DFT results

| compound | space group | method | mean bond length between the Mo site and its 14 nearest neighbours [angstrom] |
|---|---|---|---|
| TiMoNb3Ru5 | Pm | DFT (PBE) | 2.877 |